DFT results

GaBNP [#156] by r²SCAN -> formation energy from the elements -0.50 eV per atom